* terbium aluminum silicide (TbAl₂Si₂) [P-3m1, trigonal]: GGA-PBEsol total magnetic moment per atom 1.16 μ_B/atom